Relaxed structures from a DFT study of an As vacancy near the interface of HfO2 on Ga-terminated GaAs(001)

They can include metastable forms and reference structures, such as a clean host or a free molecule. Learned potentials proposed many of the starting structures, and made any amorphous part.

A periodic cell (As79Ga96H4Hf76O174, charge -2, net moment 1 μB), relaxed in HSE06:
429
Lattice="11.3358 11.3358 0 -11.3358 11.3358 0 0.2078 -0.655 27.7449" pbc="T T T"
Ga -5.819 8.31 0.238
Ga 5.515 8.305 0.243
Ga 3.373 10.85 0.221
Ga -7.962 10.856 0.221
Ga -3.03 11.687 0.235
Ga 8.302 11.691 0.243
Ga -0.265 3.046 0.378
Ga -5.415 14.011 0.444
Ga -0.269 14.374 0.373
Ga 2.524 5.532 0.464
Ga 5.926 14.012 0.452
Ga 2.518 16.865 0.455
Ga 0.42 8.144 0.588
Ga 0.406 19.482 0.581
Ga -2.628 5.569 0.79
Ga -2.645 16.9 0.778
As -4.132 9.761 1.536
As 7.192 9.764 1.544
As -6.976 12.609 1.671
As 4.361 12.599 1.679
As 4.222 18.198 1.743
As -1.397 1.367 1.752
As 4.222 6.87 1.76
As -9.657 9.809 1.767
As 1.698 9.798 1.785
As -1.393 12.694 1.75
As 1.358 4.055 1.907
As 1.352 15.388 1.9
As -4.157 4.134 1.96
As -1.181 7.019 2.036
As -4.174 15.473 1.952
As -1.21 18.364 2.019
Ga 5.805 11.14 3.112
Ga -11.21 11.242 3.093
Ga -5.518 11.159 3.086
Ga 0.138 11.233 3.092
Ga -5.625 5.588 3.235
Ga -2.731 8.512 3.18
Ga 8.581 8.511 3.191
Ga -8.399 13.989 3.18
Ga 2.93 13.984 3.169
Ga -5.636 16.918 3.25
Ga 2.921 19.65 3.241
Ga -2.718 2.709 3.324
Ga 2.931 8.312 3.286
Ga -2.739 14.036 3.304
Ga 0.135 5.533 3.434
Ga 0.104 16.869 3.403
As -4.15 7.02 4.581
As 7.164 7.022 4.596
As -6.961 9.772 4.552
As 4.388 9.752 4.63
As -1.271 9.864 4.592
As -9.835 12.608 4.592
As -4.171 12.578 4.614
As 1.511 12.604 4.598
As 7.161 12.583 4.612
As -7.017 15.447 4.625
As 4.314 15.457 4.607
As -1.292 21.207 4.59
As -1.354 15.453 4.726
As 1.542 18.299 4.726
As -1.315 4.108 4.762
As 1.584 6.937 4.783
Ga -5.562 8.405 6.026
Ga -8.408 11.164 5.983
Ga -2.705 11.235 6.047
Ga 2.93 11.173 6.026
Ga -5.574 14.029 6.042
Ga 5.764 14.047 6.018
Ga 0.172 2.693 6.125
Ga -2.768 5.586 6.064
Ga 5.751 8.323 6.129
Ga 0.1 8.409 6.06
Ga 8.608 11.234 6.05
Ga 0.111 14.023 6.062
Ga -2.808 16.905 6.066
Ga 2.956 16.874 6.101
Ga 0.076 19.748 6.052
Ga 2.993 5.499 6.187
As -4.139 9.807 7.422
As 7.184 9.807 7.448
As -7.014 12.58 7.374
As 4.348 12.628 7.415
As -1.354 18.325 7.436
As -1.32 1.302 7.485
As -4.179 4.146 7.476
As -6.969 6.998 7.476
As -1.317 6.982 7.459
As -9.841 9.811 7.471
As 1.525 9.788 7.505
As -1.307 12.642 7.49
As -4.194 15.483 7.489
As 1.515 15.454 7.46
As 1.626 4.037 7.577
As 4.443 6.841 7.645
Ga 0.133 5.526 8.831
Ga -5.529 11.276 8.821
Ga 2.97 14.058 8.844
Ga 0.061 16.88 8.836
Ga 0.055 -0.13 8.923
Ga -2.725 2.734 8.904
Ga -5.571 5.592 8.916
Ga 2.948 8.329 8.917
Ga -8.403 8.417 8.909
Ga -2.748 8.411 8.853
Ga 8.571 8.39 8.87
Ga 0.085 11.22 8.919
Ga 5.76 11.229 8.857
Ga -2.77 14.045 8.897
Ga -8.208 13.96 9.041
Ga -5.533 16.692 9.265
As 1.503 18.251 10.247
As 1.515 1.28 10.257
As -1.312 4.19 10.298
As 1.529 6.869 10.302
As -4.163 7.046 10.312
As 4.368 9.823 10.294
As 9.931 9.799 10.297
As -6.981 9.897 10.27
As -1.452 9.877 10.3
As 7.17 12.632 10.292
As 1.57 12.672 10.262
As -4.388 12.856 10.283
As -1.346 15.533 10.3
As 4.337 15.485 10.297
As 7.231 7.04 10.363
Ga -6.458 14.716 10.68
Ga 0.213 2.793 11.638
Ga -0.005 8.336 11.569
Ga 0.187 14.147 11.621
Ga 0.047 19.671 11.595
Ga -2.731 5.634 11.703
Ga -5.585 8.511 11.72
Ga -2.982 11.342 11.71
Ga 2.966 11.264 11.697
Ga -8.342 11.364 11.748
Ga 5.776 14.076 11.695
Ga 2.894 16.864 11.744
Ga 2.991 5.402 11.755
Ga 5.776 8.442 11.76
Ga 8.481 11.162 11.781
Ga -2.739 16.951 11.809
As -1.247 1.341 12.894
As -9.789 9.728 12.873
As 1.483 9.721 12.867
As -1.289 12.737 12.881
As -6.899 13.056 12.873
As -6.984 7.013 13.041
As -4.273 15.518 12.994
As -4.152 4.225 13.114
As 4.358 6.98 13.069
As -1.416 7.066 13.174
As 4.379 12.712 13.172
As -1.33 18.376 13.188
As 1.469 4.127 13.293
As -4.343 9.915 13.302
As 1.515 15.458 13.261
As 7.058 9.805 13.354
Ga -0.219 10.926 14.036
Ga 11.167 10.875 14.061
Ga -2.77 14.11 14.213
Ga -2.72 2.64 14.251
Ga 2.782 8.291 14.36
Ga 2.8 19.637 14.392
Ga 5.672 5.475 14.482
Ga 0.232 5.883 14.511
Ga -5.354 11.928 14.495
Ga 5.584 16.833 14.477
Ga 0.29 17.195 14.526
Ga 3.293 3.021 14.602
Ga 3.269 14.34 14.641
Ga 8.706 8.504 14.698
Ga -2.721 8.584 14.664
Ga 6.016 11.67 14.678
O -1.548 9.984 14.94
O 7.587 12.628 14.924
O -3.692 12.651 14.864
O 9.81 9.967 14.964
O 1.637 6.985 15.08
O 1.679 18.312 15.103
O 4.306 4.429 15.309
O 4.302 15.738 15.313
H 3.341 9.262 15.443
H -7.962 9.258 15.475
O -10.794 11.233 15.735
O 0.523 11.256 15.713
O -2.304 14.36 16.047
O -2.294 2.99 16.055
O -8.228 13.391 16.131
O -5.375 6.085 16.192
O 5.965 6.101 16.213
O 3.115 13.382 16.173
O -0.291 5.506 16.295
O -0.237 16.806 16.292
O -3.117 7.839 16.357
O 8.246 7.819 16.394
O -5.552 12.323 16.353
O -0.403 8.167 16.484
O 5.82 12.183 16.48
O -0.392 19.482 16.512
O -5.81 9.121 16.82
O 5.516 9.117 16.838
Hf -0.886 10.216 16.928
Hf 10.473 10.209 16.952
Hf -9.688 12.296 16.995
Hf 1.644 12.268 17.005
Hf -3.526 12.828 16.956
Hf 7.818 12.808 17.018
O 0.766 2.81 17.126
Hf 1.435 7.045 17.133
O -8.031 11.146 17.128
O 0.769 14.122 17.137
Hf 4.237 5.271 17.237
O 3.496 7.28 17.176
O 3.308 11.129 17.16
O -2.599 11.185 17.187
O 8.755 11.168 17.221
Hf 1.453 18.37 17.155
O 3.518 18.599 17.189
Hf -0.938 3.854 17.284
Hf -0.934 15.181 17.28
Hf 4.245 16.592 17.264
Hf -4.929 7.573 17.496
Hf 6.417 7.573 17.511
O 2.204 5.166 17.623
O 2.217 16.487 17.64
Hf -1.591 7.334 17.84
O 1.72 8.998 17.804
Hf -7.503 9.368 17.841
O 1.738 20.328 17.81
Hf 3.815 9.339 17.865
Hf -6.796 12.738 17.888
Hf 4.538 12.718 17.946
Hf -1.581 18.677 17.887
O 0.036 0.314 18.184
O 0.03 11.633 18.178
O -7.267 14.82 18.244
O -2.08 5.324 18.316
O 4.073 14.807 18.272
O -2.061 16.662 18.317
O -2.188 2.357 18.584
O -4.804 13.28 18.602
O 6.535 13.299 18.643
O -2.19 13.695 18.569
O -5.972 6.047 18.725
O 5.349 6.057 18.724
O -1.047 9.17 18.716
O -1.02 20.509 18.743
Hf 1.99 3.569 18.833
Hf 1.987 14.888 18.844
O 0.209 6.968 18.854
O -3.404 7.784 18.892
O 7.935 7.796 18.921
O -8.858 12.886 18.928
O 0.228 18.294 18.879
O 2.473 12.866 18.952
O -6.436 11.124 19.096
O -0.079 3.86 19.194
O 4.897 11.148 19.166
O -0.078 15.177 19.199
O -6.308 8.442 19.347
O 5.026 8.444 19.363
Hf 0.861 8.969 19.652
Hf 0.892 20.306 19.666
Hf -0.746 1.149 19.846
Hf -0.744 12.492 19.835
O 2.543 7.311 20.069
O -8.622 10.081 20.072
O 2.706 10.065 20.069
O 2.546 18.657 20.074
Hf -1.719 4.707 20.194
Hf -1.718 16.033 20.195
Hf -3.686 13.455 20.258
Hf 7.652 13.46 20.297
O -2.501 11.797 20.419
O 8.831 11.797 20.441
Hf 4.516 6.74 20.528
Hf -6.814 6.754 20.529
O 2.277 4.584 20.584
O 2.274 15.918 20.585
O 0.209 10.75 20.668
O 0.217 22.087 20.676
O -3.628 4.111 20.843
Hf -3.411 8.047 20.83
Hf -6.471 9.988 20.765
Hf 4.859 9.972 20.797
O -3.632 15.439 20.829
Hf 7.92 8.039 20.86
O 0.791 1.877 21.056
O -1.606 2.755 21.093
O -2.082 6.53 21.119
O 0.793 13.207 21.057
O -1.606 14.086 21.09
O -2.079 17.859 21.12
O -4.56 9.699 21.246
Hf -9.055 11.758 21.167
Hf 2.285 11.753 21.155
O 5.029 4.743 21.316
O 6.769 9.69 21.286
O 5.029 16.092 21.314
O -4.882 6.798 21.353
O 6.444 6.786 21.358
O -0.189 5.092 21.546
Hf 1.447 6.393 21.493
O 0.452 8.182 21.515
O -0.189 16.422 21.545
Hf 1.445 17.726 21.49
O 0.46 19.521 21.524
O -2.092 9.388 21.622
O 9.243 9.387 21.635
O -7.861 13.509 21.731
O 3.489 13.511 21.723
O -4.602 12.496 21.774
O 6.731 12.494 21.807
O -6.939 8.345 21.951
O 4.387 8.329 21.962
O -7.182 11.261 22.123
O 4.142 11.255 22.141
Hf 3.388 4.061 22.237
Hf -3.272 10.958 22.243
Hf 3.392 15.398 22.233
Hf 8.065 10.953 22.267
Hf -4.657 4.965 22.429
O 3.219 6.208 22.442
Hf -0.071 14.465 22.447
Hf -4.656 16.287 22.427
O 3.221 17.551 22.437
Hf -0.072 3.135 22.45
Hf -0.276 9.85 22.623
Hf -0.274 21.184 22.63
O -9.724 10.74 22.772
O 1.608 10.739 22.766
Hf -1.305 6.312 23.098
Hf -1.304 17.639 23.101
O 1.634 3.886 23.237
O -1.454 11.499 23.175
O 9.885 11.502 23.18
O 1.638 15.216 23.233
O -3.363 17.587 23.347
O -3.361 6.253 23.352
Hf -6.626 12.791 23.39
Hf 4.715 12.794 23.388
O 0.678 6.436 23.535
O -1.428 15.574 23.549
O 0.681 17.764 23.531
O -1.425 4.247 23.553
O -4.978 14.369 23.576
O 6.362 14.381 23.584
O -1.238 8.321 23.737
O -1.232 19.651 23.741
Hf -7.192 7.642 23.845
Hf 4.148 7.633 23.855
O 0.326 1.973 24.025
O -3.737 10.269 24.042
O 0.327 13.305 24.022
O -5.764 5.624 24.059
O 5.575 5.618 24.06
O 7.622 10.263 24.072
O 3.905 3.399 24.201
O 3.908 14.736 24.198
O -6.995 9.771 24.423
O 4.346 9.766 24.427
O -8.357 12.436 24.501
O 2.982 12.435 24.502
O -5.322 7.987 24.587
O 6.021 7.985 24.59
O 2.302 8.29 24.553
O 2.298 19.628 24.551
Hf -8.927 10.378 24.718
Hf 2.412 10.377 24.712
O 0.163 10.215 24.786
O 0.161 21.556 24.788
O -5.455 12.05 24.857
O 5.887 12.051 24.854
Hf -0.787 0.706 25.146
Hf 1.917 2.909 25.085
Hf -0.787 12.036 25.14
Hf 1.919 14.241 25.08
O 3.347 6.119 25.23
O 3.348 17.46 25.23
O -2.201 2.156 25.311
O -1.713 6.284 25.296
Hf -3.947 6.528 25.295
Hf -5.182 9.854 25.286
Hf 6.153 9.85 25.294
O -2.201 13.485 25.306
Hf -4.212 13.682 25.336
Hf 7.123 13.688 25.341
O -1.714 17.606 25.291
Hf -3.944 17.855 25.296
Hf 1.401 6.554 25.424
Hf 1.399 17.889 25.421
O -3.574 4.392 25.531
O -3.576 15.718 25.521
Hf -1.487 4.247 25.578
O 0.61 4.564 25.584
Hf -1.429 8.775 25.639
Hf -1.485 15.572 25.574
O 0.609 15.897 25.58
Hf -1.435 20.118 25.639
Hf 4.748 4.688 25.693
Hf 4.748 16.028 25.691
O 7.992 8.338 26.119
O -3.348 8.352 26.107
O 0.515 1.787 26.458
O -1.772 10.66 26.461
O 9.566 10.664 26.472
O 0.513 13.119 26.453
O 0.092 7.9 26.57
O -8.847 10.625 26.63
O 2.491 10.616 26.627
O 3.091 15.204 26.65
O 0.086 19.234 26.559
O 3.092 3.869 26.658
O -5.478 6.226 26.703
O 5.855 6.223 26.705
O -5.604 14.396 26.652
O 5.733 14.4 26.661
O -6.253 9.256 27.181
O 5.085 9.253 27.182
O -4.023 12.257 27.216
O 7.31 12.258 27.219
H -3.084 5.909 27.513
O 1.78 6.288 27.521
H -3.095 17.232 27.49
O 1.769 17.622 27.521
O -1.295 3.724 27.58
O -1.3 15.055 27.579

A periodic cell (As79Ga96H4Hf76O174, charge -3), relaxed in HSE06:
429
Lattice="11.3358 11.3358 0 -11.3358 11.3358 0 0.2078 -0.655 27.7449" pbc="T T T"
Ga -5.816 8.319 0.239
Ga 5.515 8.308 0.243
Ga -7.966 10.867 0.216
Ga 3.366 10.851 0.211
Ga -3.036 11.697 0.235
Ga 8.305 11.696 0.238
Ga -0.265 3.046 0.372
Ga -5.416 14.019 0.432
Ga 5.92 14.02 0.449
Ga -0.273 14.386 0.376
Ga 2.522 5.538 0.454
Ga 2.522 16.88 0.458
Ga 0.417 8.149 0.579
Ga 0.406 19.492 0.58
Ga -2.634 5.572 0.78
Ga -2.644 16.909 0.78
As -4.132 9.769 1.535
As 7.2 9.768 1.537
As -1.393 1.366 1.749
As -6.975 12.616 1.666
As 4.355 12.609 1.662
As -1.395 12.702 1.748
As 4.224 18.209 1.746
As 4.222 6.87 1.754
As -9.653 9.816 1.765
As 1.691 9.804 1.773
As -4.168 4.143 1.95
As 1.359 4.057 1.898
As 1.36 15.396 1.895
As -4.173 15.475 1.946
As -1.189 7.025 2.02
As -1.203 18.37 2.017
Ga -11.201 11.246 3.098
Ga -5.514 11.168 3.088
Ga 0.136 11.236 3.089
Ga 5.809 11.161 3.088
Ga -5.625 5.595 3.238
Ga -2.732 8.516 3.179
Ga 8.589 8.518 3.189
Ga -8.397 13.994 3.177
Ga 2.933 13.988 3.166
Ga -5.631 16.922 3.247
Ga 2.927 19.662 3.247
Ga -2.731 2.712 3.305
Ga 2.928 8.322 3.269
Ga -2.737 14.041 3.305
Ga 0.126 5.54 3.415
Ga 0.119 16.877 3.398
As -4.149 7.024 4.582
As -6.953 9.779 4.556
As 4.385 9.785 4.585
As -1.272 9.867 4.589
As -9.824 12.611 4.595
As -4.166 12.584 4.616
As 1.514 12.606 4.591
As 7.166 12.584 4.608
As -7.011 15.448 4.62
As 4.317 15.457 4.607
As -4.159 18.361 4.586
As -1.283 21.211 4.593
As -1.336 4.116 4.729
As -1.333 15.456 4.709
As 1.55 18.307 4.73
As 1.573 6.947 4.756
Ga -5.554 8.41 6.035
Ga -8.386 11.174 6.002
Ga 2.932 11.175 6.02
Ga 5.768 14.045 6.019
Ga 0.14 2.704 6.084
Ga -2.766 5.587 6.063
Ga 0.1 8.411 6.056
Ga 5.755 8.377 6.065
Ga -2.703 11.234 6.054
Ga 8.62 11.241 6.056
Ga -5.564 14.04 6.053
Ga 0.114 14.018 6.06
Ga -2.779 16.902 6.051
Ga 2.96 16.875 6.106
Ga 0.087 19.755 6.065
Ga 2.983 5.513 6.153
As -4.136 9.81 7.432
As 7.191 9.809 7.438
As -6.969 12.564 7.394
As 4.35 12.624 7.415
As -1.346 18.327 7.439
As -1.301 1.303 7.489
As -4.172 4.141 7.475
As 1.576 4.056 7.512
As 4.431 6.924 7.54
As -6.961 6.995 7.479
As -1.311 6.979 7.457
As -9.823 9.815 7.482
As 1.533 9.785 7.498
As -1.299 12.64 7.487
As 1.518 15.448 7.458
As -4.129 15.465 7.467
Ga 0.141 5.535 8.844
Ga 2.968 14.049 8.85
Ga 0.058 16.865 8.84
Ga 0.094 -0.112 8.945
Ga -2.711 2.733 8.905
Ga -5.564 5.584 8.919
Ga 2.944 8.326 8.925
Ga -8.384 8.417 8.925
Ga -2.736 8.409 8.851
Ga 8.578 8.397 8.877
Ga 0.091 11.211 8.912
Ga 5.765 11.221 8.855
Ga -5.474 11.285 8.893
Ga -8.263 13.962 8.925
Ga -2.783 13.977 8.949
Ga -5.494 16.809 9.04
As 1.509 18.237 10.24
As 1.57 1.281 10.281
Ga 4.295 4.145 10.338
As -1.296 4.183 10.304
As 1.537 6.867 10.334
As -4.153 7.038 10.306
As 7.231 7.033 10.345
As -1.416 9.849 10.3
As 4.374 9.813 10.297
As 9.947 9.807 10.287
As -6.965 9.886 10.293
As 7.176 12.628 10.287
As 1.569 12.662 10.27
As -1.344 15.509 10.299
As 4.341 15.473 10.301
As -4.371 12.834 10.39
Ga 0.247 2.799 11.648
Ga 0.012 8.326 11.572
Ga 0.177 14.127 11.642
Ga 0.039 19.648 11.581
Ga -2.721 5.633 11.699
Ga -5.559 8.499 11.736
Ga -2.946 11.299 11.676
Ga 2.973 11.255 11.702
Ga 5.783 14.063 11.702
Ga 2.893 16.851 11.747
Ga 5.762 8.413 11.771
Ga 8.489 11.158 11.775
Ga -8.3 11.35 11.813
Ga -2.77 16.903 11.799
Ga 2.953 5.428 11.889
As -1.238 1.334 12.882
As -9.803 9.702 12.856
As 1.494 9.721 12.886
As -1.292 12.713 12.905
As -6.836 12.97 12.938
As -4.32 15.455 12.947
As -6.981 6.998 13.038
As -4.146 4.224 13.109
As 4.348 7.015 13.164
As -1.407 7.052 13.179
As 4.39 12.694 13.184
As -1.336 18.34 13.158
As 7.06 9.803 13.345
As -4.298 9.883 13.31
As 1.518 15.442 13.268
As 1.462 4.086 13.366
Ga -0.198 10.929 14.065
Ga 11.178 10.869 14.053
Ga -2.713 2.636 14.237
Ga -2.82 14.074 14.208
Ga 2.755 8.297 14.416
Ga 2.79 19.625 14.374
Ga 5.672 5.415 14.471
Ga 0.218 5.84 14.506
Ga -5.391 11.844 14.549
Ga 5.579 16.816 14.475
Ga 0.281 17.18 14.526
Ga 3.33 2.927 14.626
Ga 8.726 8.492 14.645
Ga 3.267 14.315 14.647
Ga -2.703 8.565 14.679
Ga 6.012 11.649 14.718
O -3.724 12.618 14.889
O 7.553 12.661 14.927
O -1.519 9.963 14.962
O 9.821 9.954 14.953
O 1.583 6.995 15.078
O 1.684 18.284 15.096
O 4.303 4.385 15.321
O 4.308 15.709 15.323
H -7.978 9.234 15.472
H 3.212 9.313 15.541
O -10.787 11.235 15.73
O 0.57 11.217 15.746
O -2.271 2.985 16.038
O -2.319 14.339 16.043
O 6.005 5.995 16.22
O -5.384 6.08 16.19
O 3.125 13.323 16.162
O -8.212 13.414 16.237
O -0.259 5.483 16.318
O -0.263 16.801 16.295
O -3.055 19.103 16.335
O -3.127 7.825 16.378
O -5.537 12.258 16.418
O -0.443 8.13 16.512
O 5.848 12.111 16.545
O -0.366 19.476 16.494
O 5.528 9.007 16.724
O -5.814 9.117 16.83
Hf -0.864 10.194 16.944
Hf 10.48 10.194 16.94
Hf 1.687 12.237 17.048
Hf -9.682 12.268 17.016
Hf -3.524 12.8 16.966
Hf 7.84 12.811 17.006
Hf 1.365 6.968 17.131
O 3.44 7.196 17.067
O -8.024 11.13 17.142
O 0.766 14.091 17.141
Hf 1.465 18.368 17.142
O 0.752 2.769 17.175
Hf 4.236 5.218 17.239
O -2.571 11.169 17.205
O 8.77 11.159 17.21
O 3.526 18.596 17.198
Hf -0.937 3.837 17.3
O 3.369 11.098 17.327
Hf -0.942 15.152 17.272
Hf 4.248 16.591 17.26
Hf 6.484 7.51 17.427
Hf -4.931 7.568 17.495
O 2.202 5.12 17.642
O 2.216 16.481 17.614
Hf 3.78 9.175 17.678
O 1.689 8.939 17.785
O 1.742 20.321 17.813
Hf -1.619 7.339 17.892
Hf -7.501 9.357 17.859
Hf -6.789 12.728 17.917
Hf -1.555 18.644 17.852
Hf 4.575 12.761 18.013
O 0.052 0.27 18.194
O 0.054 11.605 18.204
O -2.102 5.315 18.318
O -7.25 14.815 18.309
O 4.067 14.817 18.275
O -2.075 16.645 18.305
O -2.141 2.339 18.565
O -4.796 13.283 18.622
O 6.593 13.411 18.589
O -2.177 13.681 18.573
O -5.973 6.041 18.73
O 5.324 6.132 18.695
O -1.04 9.165 18.744
O -1.025 20.481 18.726
Hf 1.968 14.901 18.84
Hf 1.984 3.541 18.861
O 0.184 6.938 18.89
O -3.429 7.801 18.918
O 7.948 7.783 18.872
O 0.236 18.278 18.864
O -8.856 12.852 18.971
O 2.453 12.9 18.974
O -6.436 11.112 19.119
O -0.078 3.885 19.208
O -0.08 15.195 19.192
O 4.931 8.555 19.298
O -6.309 8.435 19.363
O 4.929 11.544 19.513
Hf 0.88 8.984 19.659
Hf 0.884 20.298 19.661
Hf -0.753 1.139 19.833
Hf -0.743 12.476 19.845
O 2.533 7.324 20.049
O -8.628 10.07 20.076
O 2.694 10.098 20.103
O 2.545 18.651 20.08
Hf -1.723 4.717 20.197
Hf -1.722 16.039 20.186
Hf -3.682 13.456 20.271
Hf 7.652 13.467 20.296
O -2.505 11.797 20.437
O 8.821 11.794 20.415
Hf -6.815 6.744 20.532
Hf 4.506 6.796 20.515
O 2.255 4.585 20.593
O 2.274 15.918 20.589
O 0.192 10.749 20.682
O 0.21 22.079 20.672
Hf 7.933 8.066 20.808
Hf -6.482 9.977 20.783
Hf 4.831 10.033 20.778
O -3.64 15.448 20.821
O -3.627 4.116 20.855
Hf -3.427 8.052 20.857
O 0.784 1.878 21.046
O -1.614 2.752 21.081
O -2.087 6.54 21.123
Hf -9.051 11.769 21.144
O 0.783 13.212 21.069
O -1.612 14.096 21.088
O -2.088 17.867 21.106
O 6.766 9.707 21.222
Hf 2.304 11.783 21.165
O 5.01 4.799 21.289
O 6.455 6.82 21.312
O -4.575 9.701 21.284
O 5.029 16.084 21.32
O -4.894 6.795 21.37
Hf 1.429 6.399 21.474
O 0.457 8.197 21.516
O -0.195 16.432 21.542
Hf 1.446 17.725 21.499
O 0.451 19.514 21.52
O -0.202 5.095 21.554
O -2.105 9.393 21.64
O 9.246 9.391 21.616
O -7.85 13.534 21.716
O -4.608 12.503 21.789
O 6.771 12.527 21.834
O 3.498 13.507 21.75
O -6.95 8.337 21.961
O 4.401 8.343 21.958
O -7.194 11.274 22.118
Hf 3.388 4.087 22.233
Hf 8.053 10.953 22.248
O 4.123 11.23 22.232
Hf 3.39 15.399 22.241
Hf -3.277 10.964 22.263
Hf -0.077 3.136 22.441
Hf -4.661 4.958 22.443
O 3.199 6.232 22.426
Hf -0.08 14.476 22.448
Hf -4.667 16.327 22.394
O 3.221 17.547 22.448
Hf -0.277 9.862 22.624
Hf -0.275 21.192 22.619
O -9.729 10.75 22.761
O 1.587 10.777 22.778
Hf -1.311 6.311 23.104
Hf -1.313 17.655 23.087
O 1.632 3.883 23.228
O -1.459 11.513 23.181
O 9.877 11.5 23.172
O 1.629 15.229 23.232
O -3.371 17.598 23.335
O -3.367 6.255 23.358
Hf -6.625 12.81 23.37
Hf 4.694 12.79 23.419
O -1.435 4.239 23.547
O 0.674 6.431 23.524
O -1.432 15.593 23.549
O 0.671 17.775 23.535
O -4.984 14.393 23.562
O 6.344 14.395 23.606
O -1.234 8.321 23.74
O -1.243 19.663 23.731
Hf 4.138 7.647 23.845
Hf -7.182 7.638 23.855
O 0.321 1.975 24.016
O 5.56 5.629 24.037
O 7.599 10.257 24.044
O 0.317 13.325 24.029
O -5.774 5.641 24.062
O -3.72 10.276 24.07
O 3.901 3.41 24.192
O 3.892 14.75 24.209
O -6.991 9.778 24.416
O 2.281 8.298 24.532
O 4.336 9.752 24.463
O -8.356 12.445 24.488
O 2.971 12.451 24.537
O 2.303 19.634 24.547
O -5.314 7.999 24.599
O 6.016 7.985 24.576
Hf -8.925 10.387 24.702
Hf 2.407 10.384 24.706
O 0.153 10.227 24.79
O -5.455 12.065 24.838
O 0.161 21.557 24.782
O 5.888 12.048 24.872
Hf -0.79 0.705 25.136
Hf 1.915 2.912 25.074
Hf -0.791 12.049 25.142
Hf 1.908 14.258 25.089
O 3.341 6.131 25.221
O 3.346 17.468 25.239
O -2.203 2.154 25.306
O -1.707 6.273 25.292
Hf -3.94 6.532 25.306
Hf 6.159 9.843 25.296
Hf -5.189 9.87 25.291
O -2.206 13.503 25.305
Hf -4.218 13.699 25.318
Hf 7.121 13.689 25.346
O -1.727 17.63 25.287
Hf -3.953 17.867 25.283
Hf 1.393 6.563 25.412
Hf 1.4 17.902 25.421
O -3.572 4.392 25.535
O -3.583 15.735 25.515
Hf -1.485 4.24 25.572
O 0.609 4.565 25.575
Hf -1.427 8.794 25.637
Hf -1.494 15.592 25.573
O 0.601 15.915 25.584
Hf -1.44 20.117 25.631
Hf 4.743 4.699 25.679
Hf 4.747 16.031 25.692
O -3.333 8.345 26.121
O 7.976 8.357 26.107
O 0.511 1.789 26.449
O -1.772 10.675 26.466
O 9.558 10.666 26.458
O 0.51 13.132 26.457
O 3.092 3.876 26.646
O 0.089 7.906 26.561
O -8.842 10.634 26.616
O 2.471 10.609 26.625
O -5.606 14.405 26.641
O 0.084 19.242 26.557
O -5.478 6.232 26.706
O 5.85 6.231 26.693
O 5.727 14.405 26.66
O 3.088 15.216 26.655
O -6.253 9.266 27.178
O 5.084 9.255 27.187
O -4.033 12.256 27.205
O 7.318 12.273 27.224
H -3.09 5.914 27.503
O 1.775 6.292 27.511
H -3.095 17.241 27.491
O 1.771 17.635 27.521
O -1.298 3.724 27.577
O -1.302 15.066 27.575
